Experimentally, SiO2 (amorphous) at ambient pressure has a static permittivity of 3.9 (298 K). Within AM05, pyrite-type SiO2 (pressurized to 6 GPa) is found to have a static k value of 14.